First-principles data

When the (100) surface of MgBiS2Br (C2/m) (6.3 Å film) is calculated with rMS-RPBEl, the electron affinity is 3.79 eV.